1. H3OBr (space group R3m), N replacing O (NO), 1 in 9: r2SCAN+D3(BJ)-ATM (remark: doubtful: differences from other cells or methods may come from unequal k-meshes, smearings or other settings) largest spin moment on one atom 0.284 μB
2. NaMoF6 (001) (space group Fm-3m), 8.3 Å film: optB88-vdW largest spin moment on one atom 0.774 μB